substitutional N at the O site in low-density amorphous InGaZnO4 (ρ = 5.24 g/cm³), O site, original bond lengths 1.87 Å (Ga), 2.11 Å (In), 2.15 Å (In) by r2SCAN meta-GGA (remark: a learned potential made the glass; not checked against measurements, and a related check on crystals missed; the RPA puts such levels lower in energy; one site in one model) → trap depth Ec − Et (1+/1-) 0.95 eV